DFT results

YRu2GeP [I4mm], V_{Ge}⁰ center, 25-atom supercell, elemental reference states by DFT-HSE06 (remark: doubtful: it includes the strain energy of another functional's geometry) → defect formation energy 4.31 eV